Calculations on a (11-20)-oriented CsLiTeCl6 surface (space group P312, No. 149) (9.9 Å thick film) with DFT (LDA) yield an E_vac − E_VBM of 6.16 eV.
With DFT-PBEsol, we obtain for MnFe2Co3 (space group Cmmm, No. 65) a polycrystalline longitudinal elastic wave velocity vl of 6.103 km/s, a transverse sound velocity vt of the polycrystalline aggregate of 3.303 km/s and a Debye characteristic temperature from elastic data of 495.1 K.
With HSE12s, we obtain for AlOCl (space group Pca21) an average electron effective mass of 0.50 m_0.
With DFT-r2SCAN, we obtain for SnGe5 (space group P2_1/m, No. 11) a shortest distance between non-H atoms of 2.444 Å.
With DFT-r2SCAN, we obtain for a (101)-oriented WMo4Si3 surface (space group I4/mcm, No. 140) (6.6 Å thick film) a work function φ of 4.39 eV.
Calculations on a (11-20)-oriented Co3Ni2Ag surface (space group P-6m2, No. 187) (7.6 Å thick film) with HISS (remark: doubtful: it includes the strain energy of another functional's geometry) yield a surface energy σ of 0.86 J m-2.
Calculations on a (001)-oriented Hf3CoGe2 surface (space group Pnma, No. 62) (15.4 Å thick film) with PET-OMat-S (machine-learned potential) yield a surface energy σ of 1.63 J m-2.
With DFT-PBEsol, we obtain for La substituting for Y (next to 3 S and 3 Se) in Y8CSe3S4 (space group R-3m) (1 in 16) a substitution energy E_sub of 0.04 eV.
Calculations on a neutral Ga vacancy (site 3 of 3) in Ga2AlN3 (space group P-4m2) (48-atom cell) with WC yield a net μ_spin per cell of 3 μB and a maximum site-projected spin moment of 0.240 μB.
Calculations on a 2D sheet of 1T-NbTe2 (layer count 2) with rVV10 yield an energy of cleavage of 0.49 J m-2.
Calculations on NiPt3O8 (space group P-3m1, No. 164) with HSE12 (remark: doubtful: it includes the strain energy of another functional's geometry) yield an enthalpy of mixing ΔH_mix from the P-3m1 end members NiO2 and PtO2 of 26.59 meV/atom.
With DFT-PBEsol, we obtain for MgHfZnCd (space group Pmmm, No. 47) a volume per atom of 18.7 Å3/atom.